RePd5 in Cmmm, +1.2% isotropic strain within the (001) plane; DFT-HSE06; calculated band gap: 0.00 eV
BaCd2Pd in Cmcm, constrained to the BaMg2Pd lattice; DFT (LDA); calculated band gap: 0.00 eV
CaSnSb2O8 in C2/m; DFT-HSE06; calculated band gap: 2.48 eV
C28H16S2 in P2_1/c, under 1.5 GPa; DFT-r2SCAN; calculated band gap: 1.79 eV
Cd2MgSSe2 in P-3m1; DFT-HSE06; calculated band gap: 1.29 eV
BaCu4As2 in R-3m, +1.6% biaxial strain in the (0001) plane, other dimensions held; DFT-HSE06; calculated band gap: 0.00 eV
TlZnSbBr6 in P312, constrained to the TlCdSbBr6 lattice; DD-r²SCANH; calculated band gap: 4.01 eV
cubic ScPb2TaO6 in Fm-3m; DFT-r2SCAN; calculated band gap: 3.07 eV
Mg2ZrPbO6 in R3, +3% (0001) biaxial strain, out-of-plane dimension fixed; RS-DDH; calculated band gap: 3.96 eV
Ti2Cr in I4/mmm, +3% (001) biaxial strain, out-of-plane dimension fixed; SCAN; calculated band gap: 0.00 eV
NaF2H in R-3m; DFT-PBEsol; calculated band gap: 6.90 eV
Pt5Se6Te4 in P-3m1; DFT (LDA); calculated band gap: 0.00 eV
HgZnSSe in R3m; vdW-DF2; calculated band gap: 0.00 eV
ordered TiV2Mo0.5W0.5Si2 in Cm; DFT-HSE06; calculated band gap: 0.00 eV
Zr2VAl3 in R-3m, spins alternating (0001) planes; DFT-HSE06; calculated band gap: 0.00 eV
Mg3MoN4 in C2/m; DFT-HSE06; calculated band gap: 2.91 eV